[DFT-HSE06] SrGe2I6 (space group C2/m), (001) in-plane biaxial strain of +2%: calculated bandgap = 2.89 eV
[sX-LDA] Mo4S3SeTe4 (space group P3m1): calculated bandgap = 0.00 eV
[DFT-PBEsol] CaAl2As2 (space group P63/mmc): calculated bandgap = 0.18 eV
[DFT-HSE06] Rb4Al5In (space group Imm2), -1% biaxial strain in the (001) plane: calculated bandgap = 0.31 eV
[HSE06@PBE] Rb3Cl2Br (space group P-3m1): calculated bandgap = 5.70 eV
[DFT-HSE06] Ge5SSe3Te (space group R3m), at a pressure of 2 GPa: calculated bandgap = 0.35 eV
[rev-vdW-DF2] Te3As4 (space group R-3m), +1.5% uniaxial deformation along [0001]: calculated bandgap = 0.00 eV
[TPSSh] Co8P8Te5Se3 (space group P1), (001) in-plane biaxial strain of -1%: calculated bandgap = 1.01 eV
[DFT-HSE06] Pt2PdCo3 (space group P3m1): calculated bandgap = 0.00 eV
[optB86b-vdW] CH3SiNO (space group Pnma): calculated bandgap = 5.70 eV
[HISS] UCo4Sn (space group F-43m), +0.5% uniaxial deformation along [111]: calculated bandgap = 0.00 eV
[DFT-r2SCAN] Sr2AgPd3Al4 (space group P-4m2): calculated bandgap = 0.00 eV
[HSE06+D3(BJ)] MgPSe3 (space group R-3): calculated bandgap = 3.04 eV
[PBEsol+SOC] GdCuO2 (space group P63/mmc): calculated bandgap = 2.03 eV
[DFT-PBEsol] ZnCo2CrO6 (space group R3), in the ZnMn2CrO6 lattice: calculated bandgap = 0.00 eV
[DFT-HSE06] Ge3Pb8C (space group P3m1): calculated bandgap = 0.00 eV